According to rev-vdW-DF2//r2SCAN+rVV10, the etch step (*O)SiF3 + COF2(g) → *OCOF + SiF4(g) (COF2 breaking the last Si-O back bond; once the site has reacted with 2 HF) on a-SiO2 (4.1 OH/nm²) (reacting Si initially has nearest neighbors F at 1.56, 1.57 and 1.57 Å and O at 1.60 Å and loses its bond to the one at 1.60 Å, 1.45 nm² cell) (remark: not checked against measurements; one patch of a glass that a learned potential made; one site of one small amorphous model; the surface is metastable, as it has a lower form) has an adsorption energy of the pre-reaction complex (negative if exothermic) of -0.40 eV, an E(separated products) − E(separated reactants) of -0.21 eV, an energy of reaction for the most favourable site examined, with reactants and products at infinite separation of -0.50 eV and an energy change on forming the adsorbed products from the separated reactants of -0.45 eV.
According to HSE06-D3(BJ)//r2SCAN+rVV10, the reaction PH3(g) + H* → PH2* + H2(g) (exchange with a surface group; the two bonds swap partners) at a surface Si atom on hydrogen-covered silicon (110) surface (in-plane supercell area 1.25 nm²) (remark: not checked against measurements) has a precursor-state adsorption energy before reaction (negative = bound) of -0.20 eV, an energy of reaction between isolated reactants and isolated products of -0.26 eV, a pre-desorption reaction energy, from separated reactants to adsorbed products of -0.31 eV and an energy cost of desorbing the gaseous product from the surface of 0.05 eV.
At the HSE06-D3(BJ)//r2SCAN+rVV10 level, the etch step (*Ge)(*GeH)(*Si)Si(OH) + H2O(g) → (*GeH)(*Si)Si(OH)2 + *GeH (H2O breaking the Si-Ge back bond) on Si0.5Ge0.5(100) with coadsorbed OH (on every dimer Si) and H (on every dimer Ge) in an alternating-side pattern along the row (Si site with initial bond lengths Si–O 1.66 Å, Si–Si 2.36 Å, Si–Ge 2.39 and 2.47 Å, cleavage of the 2.39 Å bond, 1.22 nm² surface cell) (remark: not checked against measurements; one random arrangement of the alloy) shows an adsorption energy of the pre-reaction complex (negative if exothermic) of -0.65 eV, an E_rxn (product minus isolated reactants) of -0.14 eV and a ΔE_rxn (separated reactants → product, best site found) of -0.23 eV.
At the HSE06-D3(BJ)//r2SCAN+rVV10 with a ωB97M-V cluster correction level, the reaction GeH2(g) + Cl* → GeH2Cl* (insertion in a surface bond) at a surface Ge atom on chlorine-covered germanium (111) surface (in-plane supercell area 1.25 nm²) (remark: not checked against measurements; other bonds change too) shows a precursor-state adsorption energy before reaction (negative = bound) of -0.65 eV and an energy change on going from the separated reactants to the product of -2.13 eV.